Calculated properties

At the r²SCAN level, an O atom (bonded to 3 In and 1 Zn; 3.41 Å from the defect) at an O vacancy holding one H (charge -1; as H on metal; the missing O was bonded to 2 In and 1 Zn; nearest metals In at 1.6 Å, In at 1.8 Å, Zn at 2.3 Å, In at 3.2 Å and In at 3.3 Å) in a-InZnO (In:Zn = 1:1) (remark: such values missed their lab check; a learned potential made the glass; the structure isn't a minimum in HSE06; it may ionize in a larger cell; metals trap two of the electrons, and in HSE06 such forms are almost never as stable as charge +1; the sign means little, as η is near 1) shows a C_Q (e²qQ/h) of ¹⁷O of -1.17 MHz and an EFG tensor asymmetry of 0.96.
According to LAK on r²SCAN geometries, an O atom (bonded to 3 Ga at 1.85 to 2.17 Å) in Ga2O3 with an amorphous structure (defect-free, quenched sample 4) (remark: such values missed their lab check; a learned potential made the glass) has a C_Q (e²qQ/h) of ¹⁷O of 5.40 MHz.
At the HSE06 on r²SCAN geometries level, an O atom (bonded to 2 In and 2 Zn; 3.04 Å from the defect) at an O vacancy holding one H (charge +1; as H on metal; the missing O was bonded to 3 In and 1 Zn; nearest metals In at 2.1 Å, In at 2.3 Å, Zn at 2.4 Å, In at 2.7 Å and Zn at 3.1 Å) in In-Ga-Zn oxide (amorphous, 4:2:3 metal atomic ratio) (remark: such values missed their lab check; a learned potential made the glass) shows a C_Q (e²qQ/h) of ¹⁷O of 2.60 MHz.
According to LAK on r²SCAN geometries, an O atom (bonded to 4 In; 2.99 Å from the defect) at interstitial H (charge -1; as a hydroxyl; nearest metals Zn at 2.5 Å, In at 2.6 Å, In at 2.8 Å, In at 2.9 Å and In at 2.9 Å) in a-InZnO (In:Zn = 5:1) (remark: such values missed their lab check; a learned potential made the glass; it may ionize in a larger cell; metals trap two of the electrons, and in HSE06 such forms are almost never as stable as charge +1; includes a lasting rearrangement of the glass) has a C_Q (e²qQ/h) of ¹⁷O of 2.57 MHz.
According to r²SCAN, an O atom (bonded to 2 In, 1 Ga and 1 Zn; 3.82 Å from the defect) at an O vacancy (charge 0; the missing O was bonded to 2 In, 1 Ga and 1 Zn; nearest metals In at 2.1 Å, Zn at 2.2 Å, In at 2.3 Å, Ga at 2.4 Å and Zn at 3.3 Å) in InGaZnO4 with an amorphous structure (remark: such values missed their lab check; a learned potential made the glass) has a C_Q (e²qQ/h) of ¹⁷O of 1.58 MHz and an EFG tensor asymmetry of 0.10.
According to LAK on r²SCAN geometries, an O atom (bonded to 3 In at 2.09 to 2.11 Å) in amorphous In2O3 (defect-free, quenched sample 1) (remark: such values missed their lab check; a learned potential made the glass) has a C_Q (e²qQ/h) of ¹⁷O of 5.33 MHz.
At the r²SCAN level, an O atom (bonded to 1 In, 2 Ga and 1 Zn at 1.84 to 2.32 Å) in amorphous In-Ga-Zn oxide (In:Ga:Zn = 2:1:2) (defect-free, quenched sample 2) (remark: such values missed their lab check; a learned potential made the glass) shows a C_Q (e²qQ/h) of ¹⁷O of 2.41 MHz and an EFG tensor asymmetry of 0.76.
At the LAK on r²SCAN geometries level, an O atom (bonded to 1 Ga and 3 Zn; 2.38 Å from the defect) at an O vacancy (charge +2; the missing O was bonded to 1 Ga and 3 Zn; nearest metals Zn at 2.1 Å, Zn at 2.4 Å, Ga at 2.5 Å, Ga at 2.9 Å and Zn at 3.2 Å) in In-Ga-Zn oxide (amorphous, 1:3:6 metal atomic ratio) (remark: such values missed their lab check; a learned potential made the glass; the structure isn't a minimum in HSE06; includes a lasting rearrangement of the glass) shows a C_Q (e²qQ/h) of ¹⁷O of 2.06 MHz.
At the LAK on r²SCAN geometries level, an O atom (bonded to 1 In, 2 Ga and 1 Zn; 3.02 Å from the defect) at interstitial H (charge -1; as a hydroxyl; nearest metals Zn at 2.4 Å, Ga at 2.5 Å, Zn at 2.6 Å, Ga at 2.7 Å and Zn at 2.7 Å) in In-Ga-Zn oxide (amorphous, 1:2:1 metal atomic ratio) (remark: such values missed their lab check; a learned potential made the glass; it may ionize in a larger cell; metals trap two of the electrons, and in HSE06 such forms are almost never as stable as charge +1) shows a C_Q (e²qQ/h) of ¹⁷O of -0.41 MHz.
At the HSE06 on r²SCAN geometries level, an O atom (bonded to 2 In and 1 Ga; 3.12 Å from the defect) at interstitial H (charge -1; as H on metal; nearest metals Ga at 1.6 Å, Ga at 2.0 Å, Ga at 2.8 Å, In at 3.2 Å and In at 3.2 Å) in a-InGaO (In:Ga = 1:1) (remark: such values missed their lab check; a learned potential made the glass; usually not the lowest form at this charge) shows a C_Q (e²qQ/h) of ¹⁷O of 6.28 MHz.
According to HSE06 on r²SCAN geometries, an O atom (bonded to 1 In and 2 Ga; 3.54 Å from the defect) at interstitial H (charge +1; as a hydroxyl; nearest metals Ga at 2.5 Å, Ga at 2.5 Å, Ga at 2.7 Å, Ga at 2.7 Å and Ga at 2.8 Å) in In-Ga-Zn oxide (amorphous, 1:4:1 metal atomic ratio) (remark: such values missed their lab check; a learned potential made the glass) has a C_Q (e²qQ/h) of ¹⁷O of 5.82 MHz.
According to r²SCAN, an O atom (bonded to 2 In and 1 Ga; 1.78 Å from the defect) at interstitial H (charge -1; as a hydroxyl; nearest metals Zn at 2.5 Å, Ga at 2.8 Å, In at 2.8 Å, In at 3.0 Å and In at 3.0 Å) in In-Ga-Zn oxide (amorphous, 2:1:1 metal atomic ratio) (remark: such values missed their lab check; a learned potential made the glass; it may ionize in a larger cell; metals trap two of the electrons, and in HSE06 such forms are almost never as stable as charge +1) has a C_Q (e²qQ/h) of ¹⁷O of -4.13 MHz and an EFG tensor asymmetry of 0.83.
At the LAK on r²SCAN geometries level, an O atom (bonded to 1 Ga and 2 Zn; to 1 Ga and 3 Zn without the defect; 3.63 Å from the defect) at interstitial H (charge -1; as a hydroxyl; nearest metals In at 2.4 Å, Zn at 2.5 Å, In at 2.6 Å, Zn at 2.6 Å and Ga at 3.5 Å) in In-Ga-Zn oxide (amorphous, 1:1:4 metal atomic ratio) (remark: such values missed their lab check; a learned potential made the glass; it may ionize in a larger cell; metals trap two of the electrons, and in HSE06 such forms are almost never as stable as charge +1) shows a C_Q (e²qQ/h) of ¹⁷O of -4.02 MHz.
According to r²SCAN, an O atom (bonded to 3 In and 1 Zn; 3.76 Å from the defect) at an O vacancy holding two H (charge +2; as one H on metal and a hydroxyl; the missing O was bonded to 2 In and 1 Ga; nearest metals In at 2.1 Å, In at 2.4 Å, Ga at 2.4 Å, Ga at 3.2 Å and Zn at 3.5 Å) in In-Ga-Zn oxide (amorphous, 3:1:2 metal atomic ratio) (remark: such values missed their lab check; a learned potential made the glass) has a C_Q (e²qQ/h) of ¹⁷O of -1.43 MHz and an EFG tensor asymmetry of 0.62.
According to r²SCAN, an O atom (bonded to 1 In, 1 Ga and 1 Zn; 3.96 Å from the defect) at interstitial H (charge +1; as a hydroxyl; nearest metals In at 2.3 Å, In at 2.6 Å, Zn at 2.6 Å, In at 2.6 Å and In at 2.8 Å) in In-Ga-Zn oxide (amorphous, 4:1:1 metal atomic ratio) (remark: such values missed their lab check; a learned potential made the glass) has a C_Q (e²qQ/h) of ¹⁷O of 4.94 MHz and an EFG tensor asymmetry of 0.19.
At the HSE06 on r²SCAN geometries level, an O atom (bonded to 1 In and 3 Zn; 4.00 Å from the defect) at interstitial H (charge -1; as a hydroxyl; nearest metals Zn at 2.3 Å, Zn at 2.4 Å, In at 2.7 Å, Zn at 2.7 Å and Zn at 2.8 Å) in a-InZnO (In:Zn = 1:3) (remark: such values missed their lab check; a learned potential made the glass; it may ionize in a larger cell; metals trap two of the electrons, and in HSE06 such forms are almost never as stable as charge +1) shows a C_Q (e²qQ/h) of ¹⁷O of 3.40 MHz.
At the LAK on r²SCAN geometries level, an O atom (bonded to 1 In and 3 Zn at 1.94 to 2.23 Å) in In-Ga-Zn oxide (amorphous, 5:1:3 metal atomic ratio) (defect-free, quenched sample 2) (remark: such values missed their lab check; a learned potential made the glass) shows a C_Q (e²qQ/h) of ¹⁷O of 3.31 MHz.
According to LAK on r²SCAN geometries, an O atom (bonded to 1 In, 1 Ga and 1 Zn; 2.88 Å from the defect) at interstitial H (charge -1; as a hydroxyl; nearest metals Zn at 2.4 Å, Zn at 2.5 Å, In at 2.8 Å, In at 2.9 Å and In at 2.9 Å) in In-Ga-Zn oxide (amorphous, 2:2:1 metal atomic ratio) (remark: such values missed their lab check; a learned potential made the glass; metals trap two of the electrons, and in HSE06 such forms are almost never as stable as charge +1; includes a lasting rearrangement of the glass) has a C_Q (e²qQ/h) of ¹⁷O of 5.19 MHz.
At the LAK on r²SCAN geometries level, an O atom (bonded to 3 In and 1 Zn; 3.14 Å from the defect) at an O vacancy (charge 0; the missing O was bonded to 2 In and 2 Zn; nearest metals Zn at 1.7 Å, In at 1.8 Å, In at 2.0 Å, Zn at 2.4 Å and Zn at 3.1 Å) in In-Ga-Zn oxide (amorphous, 5:1:6 metal atomic ratio) (remark: such values missed their lab check; a learned potential made the glass) shows a C_Q (e²qQ/h) of ¹⁷O of -1.63 MHz.